First-principles data

[r2SCAN+rVV10] Pca2₁ Hf0.5Zr0.5O2 with 6.25% Ce on the cation sites, (001) film, -2% epitaxial strain, one Hf15Zr15Ce2O64 SQS supercell: mean Bader charge on Ce atoms = 2.41 e, mean Bader charge on Hf atoms = 2.73 e, mean Bader charge on Zr atoms = 2.69 e, mean Bader charge on O atoms = -1.34 e
[r2SCAN+rVV10] Ce-substituted HfO2 (monoclinic, P21/c) with a Ce cation fraction of 6.25%, Hf30Ce2O64 SQS supercell, one configuration, matched to the polar phase's (111) plane at -1% biaxial strain, own lowest-energy orientation (remark: the monoclinic phase is strongly distorted): mean Bader charge on Ce atoms = 2.42 e, mean Bader charge on Hf atoms = 2.73 e, mean Bader charge on O atoms = -1.35 e
[r2SCAN+rVV10] antipolar orthorhombic (Pbca) HfO2 with Ce on 12.5% of the cation sites, with the dopants clustered on neighbouring sites, no external stress, supercell composition Hf28Ce4O64: mean Bader charge on Ce atoms = 2.42 e, mean Bader charge on Hf atoms = 2.73 e, mean Bader charge on O atoms = -1.34 e
[r2SCAN+rVV10] polar orthorhombic (Pca21) ZrO2 with Ce on 12.5% of the cation sites, (111) film at 0% biaxial strain, one quasi-random Zr28Ce4O64 cell: mean Bader charge on Ce atoms = 2.41 e, mean Bader charge on Zr atoms = 2.69 e, mean Bader charge on O atoms = -1.33 e
[r2SCAN+rVV10] Pca2₁ ZrO2 with 6.25% Ce on the cation sites, Zr30Ce2O64 SQS supercell, one configuration, matched to the polar phase's (001) plane at 0% biaxial strain, own lowest-energy orientation: mean Bader charge on Ce atoms = 2.41 e, mean Bader charge on Zr atoms = 2.69 e, mean Bader charge on O atoms = -1.34 e
[r2SCAN+rVV10] Pca2₁ Hf0.5Zr0.5O2 with 12.5% Ce on the cation sites, (111) film, 0% epitaxial strain, one Hf14Zr14Ce4O64 SQS supercell: mean Bader charge on Ce atoms = 2.41 e, mean Bader charge on Hf atoms = 2.73 e, mean Bader charge on Zr atoms = 2.69 e, mean Bader charge on O atoms = -1.34 e
[r2SCAN+rVV10] antipolar orthorhombic (Pbca) ZrO2 with Ce on 3.12% of the cation sites, stress-free, one quasi-random Zr31CeO64 cell: mean Bader charge on Ce atoms = 2.41 e, mean Bader charge on Zr atoms = 2.69 e, mean Bader charge on O atoms = -1.34 e